First-principles data

a-InGaZnO₄ (cooling rate 3 K/ps), O atom (bonded to 1 In and 2 Zn; to 2 In and 2 Zn without the defect; 2.57 Å from the defect) at an O vacancy (charge +2; the missing O was bonded to 2 In and 1 Ga; nearest metals In at 2.5 Å, In at 2.6 Å, Ga at 2.6 Å, Ga at 3.2 Å and Zn at 3.2 Å)
functional: r2SCAN
remark: such values missed their lab check; a learned potential made the glass
¹⁷O C_Q: 4.10 MHz
electric field gradient asymmetry parameter: 0.52